First-principles data

- BaSrIn2O5 [Cc], La-on-Ba substitution, 1 of 4 replaced: r2SCAN+rVV10+SOC (remark: doubtful: it includes the strain energy of another functional's geometry) ΔE_sub -0.81 eV
- ordered InGa0.5Al0.5S3 [R3], Mo-on-In substitution (site 1 of 2), 1 of 6 replaced: PBEsol lattice parameter along the a axis 6.292 Å, unit-cell edge length c 16.99 Å, average distance from the impurity site to the 6 nearest atoms 2.472 Å, change in average atomic volume -1.279 %